Calculated properties

Calculations on Mg3SSe2 (space group P3m1) with HSE12 yield a calculated band gap of 3.97 eV.
Calculations on Cr₅NiTe₈ (space group No. 10) (-0.5% equibiaxial strain in (001)) with HSE06 (remark: doubtful) yield a calculated band gap of 0.00 eV.
Calculations on Pb4Zn2N2AsP (space group Pm) with PBEsol0 yield a calculated band gap of 1.02 eV.
Calculations on natrochalcite-type Cu₂H₃O₁₀RbS₂ (lattice parameters set to KH₃Cu₂S₂O₁₀ values) with B3PW91 yield a calculated band gap of 3.76 eV.
Calculations on MgSe₆Sn₅ (space group No. 12) (applied [100]–[010] shear of +5.4%) with SOGGA yield a calculated band gap of 0.00 eV.
Calculations on HgCr2O4 (space group I41/amd) (-3% biaxial strain in the (100) plane, other dimensions held) with GW (G0W0@r2SCAN) yield a calculated band gap of 1.79 eV.
With HSE06, we obtain for Ba₃Cl₂O₅Tb₂ (space group No. 139) a calculated band gap of 3.52 eV.
With HSE06, we obtain for AlB₅N₄P₂ (space group No. 146) (-1% equibiaxial strain in (0001)) a calculated band gap of 3.19 eV.
With PBEsol, we obtain for Cs₃O₄Sb (space group No. 44) a calculated band gap of 2.79 eV.
Calculations on CrCu₂Pd (space group No. 225) with TASK (remark: not the ground state) yield a calculated band gap of 0.00 eV.
Calculations on AlO₃Si (space group No. 162) (ε_biax = +1.5% in the (0001) plane, all other strains zero) with r2SCAN0 yield a calculated band gap of 7.85 eV.
With HSE06, we obtain for InMgPd₆ (space group No. 123) a calculated band gap of 0.00 eV.
Calculations on hafnium sesquioxide (space group No. 12) ([010] axis strained uniaxially by -0.75%) with PBEsol yield a calculated band gap of 0.00 eV.
With HSE06, we obtain for ordered Al₂S₂Se₀.₅Te₀.₅ (space group No. 12) a calculated band gap of 1.27 eV.
With evGW@r2SCAN, we obtain for ordered Ba₀.₅Sr₀.₅O₂ (space group No. 12) a calculated band gap of 6.34 eV.
With HSE06+D3(BJ), we obtain for S₂Se₂TaTe₂W₂ (space group No. 156) a calculated band gap of 0.00 eV.
Calculations on La2CuSn6 (space group Amm2) (+1% biaxial strain in the (001) plane) with vdW-DF-C09 yield a calculated band gap of 0.00 eV.
Calculations on C₆H₄N₂O (space group No. 14) (external pressure of 2 GPa) with rVV10 yield a calculated band gap of 2.28 eV.
With AM05, we obtain for CoFeNiPd (space group No. 10) (+0.5% equibiaxial strain in (001)) a calculated band gap of 0.00 eV.
With r2SCAN+rVV10+SOC, we obtain for CaIr₂Sn₇ (space group No. 139) a calculated band gap of 0.00 eV.
With mTASK, we obtain for GaN₂NiTi₄ (space group No. 187) a calculated band gap of 0.00 eV.
With HSE06, we obtain for AuCuO₂Sb₂Se₂ (space group No. 115) a calculated band gap of 0.54 eV.
With LDA, we obtain for HfTa2S2Se4 (space group P3m1) (+1.5% biaxial strain in the (0001) plane) a calculated band gap of 0.00 eV.
Calculations on NiAs-type IrSn with LAK yield a calculated band gap of 0.00 eV.
With HISS, we obtain for C₈H₈OS₂ (space group No. 2) (remark: doubtful: the cell may not be fully relaxed) a calculated band gap of 3.02 eV.
With HSE06+D3(BJ), we obtain for C₅H₁₆N₂O₁₀P₂ (space group No. 2) a calculated band gap of 5.73 eV.
Calculations on AlTi₅ (space group No. 189) with HSE06 yield a calculated band gap of 0.00 eV.
With r2SCAN, we obtain for NiSbO4 (space group I41md) a calculated band gap of 0.00 eV.
Calculations on AlBN₂ (space group No. 187) with HSE12s yield a calculated band gap of 3.86 eV.
With MS-PBEl, we obtain for FeNi₅Pd (space group No. 44) a calculated band gap of 0.00 eV.
With r2SCAN0, we obtain for 1T-tin disulfide a calculated band gap of 3.32 eV. Experiment gives it a band gap of 2.3 eV (hexagonal).
With LDA, we obtain for Ba₂PdRhSn₄ (space group No. 38) (external pressure of 6 GPa) a calculated band gap of 0.00 eV.